Computed values

the reaction OH* → H* + O* on Si-terminated tetragonal WSi2(112) by harmonic transition-state theory on r2SCAN+rVV10//rev-vdW-DF2 (remark: the same calculation in rev-vdW-DF2 missed its lab check on barriers; the surface itself rearranges) => log10 of the forward rate constant in s⁻¹ at 200 °C -2.5, log10 of the forward rate constant in s⁻¹ at 300 °C 0.1, log10 of the forward rate constant in s⁻¹ at 400 °C 1.9, log10 of the reverse rate coefficient in s⁻¹ per surface site at 300 °C, for unit coverages of the reacting species -1.9
O at an interstitial site in amorphous In-Ga-Zn oxide (In:Ga:Zn = 2:1:1 at. ratio), peroxide site, distances for charge 0: r(In–O_a) = 2.12, 2.22 Å, r(Zn–O_b) = 2.01 Å, r(In–O_b) = 2.16 Å, EC − EF = 0, ref. ½O₂ by HSE06 (remark: a learned potential made the glass; not checked against measurements, and a related check on crystals missed; a single hole may be bound too weakly; one site in one model) => energy of formation for charge state -1 0.82 eV
the reaction CH2NH* → CH2* + NH* on Si-terminated PtSi(011) (axes b < a < c) by rev-vdW-DF2 (remark: this method missed its lab check) => ETS − EIS, with the adsorbed reactant as initial state 1.76 eV, apparent activation barrier, referenced to the gas-phase reactant -0.25 eV
non-crystalline Si₃N₄ with 4.3 surface NH₂ and 4.3 surface NH per square nanometer, bis(ethylcyclopentadienyl)ruthenium adsorbed on a full inhibitor layer of butanal (bound by butanal → C4H8O*; 0.9 per nm²), surface cell area 1.16 nm² by transition-state theory on rev-vdW-DF2//r2SCAN+rVV10 (remark: not checked against measurements; one patch of a glass that a learned potential made; the slab has a lower form; with estimated vibrations) => Arrhenius activation energy of molecular desorption at 250 °C 0.84 eV, log10 of the rate constant for non-dissociative desorption in s⁻¹ at 150 °C 8.2, log10 of the rate constant for non-dissociative desorption in s⁻¹ at 250 °C 10.1, log10 of the rate constant for non-dissociative desorption in s⁻¹ at 350 °C 11.4
Cl atom loss from gaseous RhCl(NH₂) to form Rh(NH₂) by r2SCAN-D4//ωB97X-D3(BJ) (remark: not checked against measurements; a ground state's spin is unsure) => energy required to break the bond at T = 0 K 3.59 eV
reaction HCO* → CO* + H* on Ru/Si-terminated CsCl-type RuSi(110) by harmonic transition-state theory on optB88-vdW//rev-vdW-DF2 (remark: the same calculation in rev-vdW-DF2 missed its lab check on barriers; the saddle is mainly another motion than the bond's breaking) => log10 of the forward rate constant in s⁻¹ at 200 °C 10.1, log10 of the forward rate constant in s⁻¹ at 300 °C 10.7, log10 of the forward rate constant in s⁻¹ at 400 °C 11.2, log10 of the reverse rate coefficient in s⁻¹ per surface site at 300 °C, for unit coverages of the reacting species 0.7
tantalum nitride [Fm3̄m], Ta lattice sites left vacant at random, concentration 12% on the tantalum sublattice, 5.8 per 100 sites overall by PBEsol (remark: the perfect host distorts too; part may come from the host's own distortion) => root-mean-square displacement of atoms from their ideal lattice positions 0.15 angstrom, largest principal strain against the perfect crystal at equal volume (in any cell, uncertain by up to 2 points) 1.0 %
bare tungsten(110), inhibitor layer of dichlorodimethylsilane (bound by SiMe2Cl2 → SiC2H6* + 2 Cl*), 1.48 nm² supercell, coverage of 0.7 molecules/nm² by r2SCAN+rVV10 (remark: its electronic state is in doubt) => workfunction 4.43 eV
F-doped amorphous In-Zn-O (one F_O, In:Zn = 1:5), O site, host d(O–Zn) = 1.96, 1.98, 2.00 Å and d(O–In) = 2.23 Å, EF = E_CBM, μ = ½E(F₂) and ½E(O₂) by HISS (remark: a learned potential made the glass; not checked against measurements; one site in one model; in a larger cell the conduction band may take its electrons) => energy of formation for charge state -1 1.08 eV
O-deficient site (V_O) with 2 H added, close to the a-Al₂O₃/a-SiO₂ interface, 0.6 Å from interface 1 on the amorphous Al₂O₃ side by HSE06 (remark: one site in one model) => total spin moment in charge state 0 0.00 Bohr magnetons
aqueous [Pb(NH2OH)(OH)(H2O)4]⁺, distorted pentagonal pyramidal, singlet, ligand bound by 1 amine N, protonated at O on N; ligand, in any protonation state: hydroxylamine by ωB97M-V/SMD//B3LYP-D4 with no outer waters => Wiberg index of the lead–amine nitrogen bond 0.30, Pb-OH bond order (Wiberg) 0.52, lowest Pb–OH2 Wiberg bond index 0.11, largest Pb–water Wiberg bond order 0.19
Me2AlCl on bare In₀.₅Ga₀.₅As(110), 0.69 intact molecules per nm² by ωB97M-V//r2SCAN+rVV10 (remark: the same calculation in r2SCAN+rVV10 missed its lab check; the alloy is an ordered stand-in; counts from the monomer, though the vapour can be largely dimers) => adsorption energy E_ads (negative = exothermic) -1.73 eV